Simulation summary

- beta-BMo [Cmcm, #63]: DFT (r2SCAN) mass per unit volume 8.61 g/cc, energy above the convex hull of competing phases 12 meV atom⁻¹, cohesive energy 6.42 eV atom⁻¹, electronic DOS g(EF) 0.43 per eV per atom; vs lab value: density 8.4 g/cm³ (β)
- Ba3FeN5W [Pnnm, #58]: DFT (r2SCAN) mass per unit volume 5.88 g/cc, energy above the convex hull of competing phases 18 meV atom⁻¹, cohesive energy 5.19 eV atom⁻¹
- Ag2HfO5Ti [Cmcm, #63]: DFT (r2SCAN) mass per unit volume 6.33 g/cc, energy above the convex hull of competing phases 125 meV atom⁻¹, cohesive energy 5.74 eV atom⁻¹
- Cu3Ge2Sb5 [P3, #143]: r2SCAN+rVV10 mass per unit volume 6.65 g/cc, energy above the convex hull of competing phases 53 meV atom⁻¹, cohesive energy 3.40 eV atom⁻¹, electronic DOS g(EF) 0.18 per eV per atom
- CaLa3Mg5 [P-3m1, #164]: DFT (r2SCAN) mass per unit volume 3.51 g/cc, energy above the convex hull of competing phases 14 meV atom⁻¹, cohesive energy 2.61 eV atom⁻¹, electronic DOS g(EF) 0.82 per eV per atom
- LiMnS3Ta [P3m1, #156]: DFT (r2SCAN) mass per unit volume 5.52 g/cc, energy above the convex hull of competing phases 75 meV atom⁻¹, cohesive energy 4.87 eV atom⁻¹
- Br3CaGa [R-3c, #167]: DFT (r2SCAN) mass per unit volume 3.51 g/cc, energy above the convex hull of competing phases 105 meV atom⁻¹, cohesive energy 3.33 eV atom⁻¹
- FeScRuO5 [P21/c]: r2SCAN+U mass per unit volume 5.69 g/cc, energy above the convex hull of competing phases 50 meV atom⁻¹